First-principles data

- Dy2O3 (Ia-3), C on Dy's site, on the 24d site with 6 O neighbours at a mean 2.28 Å: HSE06 (remark: the host's gap may be too narrow; this method missed its lab check; 4f levels left out) transition level above valence band (+1/-1) 3.74 eV, transition level below conduction band (+1/-1) 1.73 eV, transition level above valence band (-1/-3) 5.11 eV, transition level below conduction band (-1/-3) 0.36 eV
- Cl_Se in free-standing monolayer 2H-MoSe2: r²SCAN+rVV10+SOC (remark: such values missed their lab check) transition level above valence band (+1/0) 0.94 eV, transition level below conduction band (+1/0) 0.53 eV, transition level relative to the vacuum level (+1/0) -4.54 eV, transition level above valence band (0/-1) 1.65 eV, transition level below conduction band (0/-1) -0.19 eV, transition level relative to the vacuum level (0/-1) -3.83 eV
- 4H-SiC, vacancy–vacancy defect pair (V_C–V_C), in its lowest form at each charge: r2SCAN (remark: its two charges lie on unlike sites or axes; not checked against measurements) transition level above valence band (+1/0) 1.37 eV, pressure coefficient of the transition level's height above the valence band (+1/0) 4 meV/GPa, pressure coefficient of the transition level's depth below the conduction band (+1/0) -2 meV/GPa
- diamond cubic Si (Fd-3m), Se on Si's site, in its lowest form at each charge: HSE06 transition level above valence band (+2/+1) 0.52 eV, pressure coefficient of the transition level's height above the valence band (+2/+1) -2 meV/GPa, pressure coefficient of the transition level's depth below the conduction band (+2/+1) -15 meV/GPa; vs experiment: Si (Fd-3m): defect level below the conduction band 0.31 eV (for Se, double donor, neutral charge state, isolated substitutional)
- monoclinic HfO2 (P21/c, #14), Te-on-O substitution, on the O site with 3 Hf neighbours at a mean 2.08 Å, net spin 0 μB at charge 0 and 1 μB at charge -1: HISS (remark: this method missed its lab check) transition level above valence band (0/-1) 6.13 eV, transition level below conduction band (0/-1) 0.45 eV
- B-Nb2O5 (C2/c, #15), interstitial Mo atom: HSE06 (remark: a lower state may be missing; less sure for a partly filled d or f shell; the host's gap is unsure; this method missed its lab check) transition level above valence band (+3/+1) 3.20 eV, transition level below conduction band (+3/+1) 0.97 eV, transition level above valence band (+1/0) 3.54 eV, transition level below conduction band (+1/0) 0.63 eV
- monoclinic ZrO2, Sn-on-Zr substitution: G₀W₀@r²SCAN + r²SCAN relaxation energies (remark: the host's gap may be too narrow; the carriers probably lie mostly on the host's atoms; not converged with the cell's size; not checked against measurements) transition level above valence band (0/-2) 4.50 eV
- diamond-cubic Ge (Fd-3m), B on Ge's site next to interstitial F, in its lowest form at each charge: DD-r²SCAN (remark: the pair may not be bound) transition level above valence band (0/-2) 0.56 eV, pressure coefficient of the transition level's height above the valence band (0/-2) -34 meV/GPa, pressure coefficient of the transition level's depth below the conduction band (0/-2) 83 meV/GPa
- GaN, Sc–vacancy defect pair (Sc_Ga–V_Ga), net spin 3 μB at charge 0 and 2 μB at charge -1: r2SCAN (remark: the spin is unsure; this method missed its lab check) transition level above valence band (0/-1) 0.85 eV, transition level below conduction band (0/-1) 1.51 eV
- ZnO, Ni-on-Zn substitution, in its lowest form at each charge: HSE06 (remark: not checked against measurements) transition level above valence band (+1/0) 1.03 eV, pressure coefficient of the transition level's height above the valence band (+1/0) -2 meV/GPa, pressure coefficient of the transition level's depth below the conduction band (+1/0) 19 meV/GPa; vs experiment: ZnO (P63mc): defect level below the conduction band 0.036 eV (single crystal, for Ni, donor, Ni 7.0e17 cm-3, Hall effect vs temperature)
- O_i in a-In-Ga-Zn-O (In:Ga:Zn = 4:1:1), at a site where it rests at charge 0 as a peroxide ion, with O bonded to Zn at 2.08 Å, In at 2.16 Å, and O bonded to In at 2.18 Å, In at 2.31 Å, Zn at 2.36 Å: HSE06 (remark: a learned potential made the glass; not checked against measurements, and a related check on crystals missed; one site in one model) transition level above valence band (0/-2) 1.73 eV
- rutile TiO2 (P42/mnm), Ag on Ti's site: HSE06 (remark: less sure for a partly filled d or f shell; a charge may not be stable; the host's gap is unsure) transition level above valence band (+1/0) 0.63 eV, transition level below conduction band (+1/0) 2.77 eV, transition level above valence band (0/-1) 0.82 eV, transition level below conduction band (0/-1) 2.59 eV
- ZnSe, Br-on-Se substitution: HSE06 + a hydrogenic model with r²SCAN's band mass (remark: the host's gap may be too narrow; this method missed its lab check) transition level above valence band (+1/0) 2.40 eV, transition level below conduction band (+1/0) 0.02 eV
- an adatom of In on free-standing monolayer 2H-WSe2: dielectric-dependent range-separated hybrid r²SCAN (remark: such values missed their lab check) transition level above valence band (+1/0) 1.71 eV, transition level below conduction band (+1/0) 0.87 eV, transition level relative to the vacuum level (+1/0) -4.06 eV
- InP, Li-on-In substitution, in its lowest form at each charge: HSE06 transition level above valence band (-1/-2) 0.31 eV, pressure coefficient of the transition level's height above the valence band (-1/-2) -18 meV/GPa, pressure coefficient of the transition level's depth below the conduction band (-1/-2) 107 meV/GPa
- wurtzite AlN (P63mc), interstitial H, net spin 0 μB at charge +1 and 1 μB at charge 0, in a metastable form at charge 0: HISS (remark: one charge is never the lowest (negative U); this method missed its lab check) transition level above valence band (+1/0) 5.64 eV, transition level below conduction band (+1/0) 0.98 eV